crystal  symmetry  functional  result
LiCuInF₆ (lithium copper indium fluoride)  P4₂nm  r2SCAN+U  maximum sphere-projected spin moment 0.83 μB; energy of the most stable non-altermagnetic spin configuration with respect to the most stable altermagnetic one -1.1 meV per magnetic atom
Cl6 Gd3 N1  P1̄  DFT (r2SCAN)  maximum sphere-projected spin moment 6.85 μB
Cr3 O14 P4  P1̄  r2SCAN+U  maximum sphere-projected spin moment 3.22 μB
La₂FePd₃As₄ (lanthanum iron palladium arsenide)  P4̄m2  DFT (r2SCAN)  maximum sphere-projected spin moment 2.86 μB